half-Heusler GdPdBi was studied in BLYP, where its site-resolved spin magnetic moment of Gd equals 6.93 μB.